{"compound": "clean (111)-oriented Cu2O surface", "system": "surface Cu atom (bonded to 2 O; 1.1 Å below the adsorbate-free surface's top heavy atom; one of 2 alike) beside reacted AlMe3 (split into CH3Al (on O), CH3 (on O) and CH3CuO (with CuO from the slab, with no bond to the surface)), at a coverage of 0.81/nm²", "method": "PBEsol ΔSCF on r2SCAN+rVV10 geometries", "remark": "its lab check passed, but had no case like this; another termination may be more stable; the surface is metastable, as it has a lower form; includes a rearrangement of the slab; other products may be lower; less sure for a transition metal in a compound", "Cu 2p3/2 CLS relative to the substrate component [eV]": 0.14}